Q: What does r2SCAN+rVV10 give for TiBeN2 (I-42d, #122)?
A: The total magnetic moment per atom is 0.00 Bohr magnetons per atom.

Q: What does r2SCAN+rVV10 give for Bi2AlNd (Pm, #6) (remark: 4f moments left out)?
A: The total magnetic moment per atom is 0.00 Bohr magnetons per atom.

Task: estimate the r2SCAN+U+rVV10 result for Cu2CoSbO5 (P21/c) (remark: the magnetic order is undecided).
Answer: total magnetic moment per atom 0.22 Bohr magnetons per atom

Q: What does r2SCAN+rVV10 give for AgCu5P2 (P31m, #157)?
A: The total magnetic moment per atom is 0.00 Bohr magnetons per atom.

Q: What does r2SCAN give for Ni9N (C2/m)?
A: The total magnetic moment per atom is 0.00 Bohr magnetons per atom.

Q: What does PBEsol give for cotunnite-type ZrO2 (Pnma)?
A: The total magnetic moment per atom is 0.00 Bohr magnetons per atom.

Task: estimate the r2SCAN+U+rVV10 result for Fe2NiCl6 (C2/m, #12).
Answer: total magnetic moment per atom 0.00 Bohr magnetons per atom

Q: What does r2SCAN+rVV10 give for Au2CSe (Cmcm, #63)?
A: The total magnetic moment per atom is 0.00 Bohr magnetons per atom.

Task: estimate the HSE06 result for Ga2PtCoO6 (Pnnm, #58) (remark: the magnetic order is undecided).
Answer: total magnetic moment per atom 0.00 Bohr magnetons per atom

Task: estimate the r2SCAN result for Zn4Fe2Lu (I4/mmm, #139) (remark: the magnetic order is undecided).
Answer: total magnetic moment per atom 0.69 Bohr magnetons per atom

Task: estimate the r2SCAN result for CuWSi (Ibam, #72).
Answer: total magnetic moment per atom 0.00 Bohr magnetons per atom

Q: What does r2SCAN give for TaMgN2 (P63/mmc, #194) (remark: the magnetic order is undecided)?
A: The total magnetic moment per atom is 0.18 Bohr magnetons per atom.

Q: What does r2SCAN+rVV10 give for Hg3BiSe3SBr (P63mc, #186)?
A: The total magnetic moment per atom is 0.00 Bohr magnetons per atom.

Q: What does r2SCAN give for Ca2Au2O3 (Ibam)?
A: The total magnetic moment per atom is 0.00 Bohr magnetons per atom.

Task: estimate the r2SCAN+U result for pyr-FeF3.
Answer: total magnetic moment per atom 0.00 Bohr magnetons per atom

Q: What does r2SCAN+rVV10 give for Ba4Au2BiSb (P4/mmm)?
A: The total magnetic moment per atom is 0.00 Bohr magnetons per atom.